## GaN, Au_i defect, q = +2, S = 1/2, approximate Cs symmetry
PBEsol on HSE06 geometries results
combined contribution of all gold atoms to the net spin magnetisation: 0.12 electrons
combined contribution of all gallium atoms to the net spin magnetisation: 0.01 electrons
combined contribution of all nitrogen atoms to the net spin magnetisation: 0.87 electrons

## diamond cubic Si (space group Fd-3m), Au on Si's site next to Te on Si's site, charge 0, spin 1/2, about Cs symmetry
r2SCAN on HSE06 geometries results
combined contribution of all gold atoms to the net spin magnetisation: 0.18 electrons
combined contribution of all silicon atoms to the net spin magnetisation: 0.81 electrons
combined contribution of all tellurium atoms to the net spin magnetisation: 0.01 electrons

## C (space group Fd-3m, no. 227), Au_C defect, net charge +1, S = 1 spin state, roughly trigonal (C_3v)
PBEsol on HSE06 geometries results
combined contribution of all gold atoms to the net spin magnetisation: 0.38 electrons
combined contribution of all carbon atoms to the net spin magnetisation: 1.62 electrons